{"compound": "orthorhombic PaCoC2", "space_group": "Amm2", "method": "r²SCAN", "volume [Å³ per atom]": 12.1}
{"compound": "CuPt3O4", "space_group": "Pm-3n", "method": "r²SCAN", "remark": "the magnetic order is undecided", "magnetic moment [μB per atom]": 0.02}
{"compound": "monoclinic KI3", "space_group": "C2/m", "method": "rev-vdW-DF2", "magnetic moment [μB per atom]": 0.00}
{"compound": "Sr2AlSi2", "space_group": "I4/mmm", "method": "GGA-PBEsol", "density [g/cm³]": 3.08, "states at Fermi level [per eV per atom]": 0.54}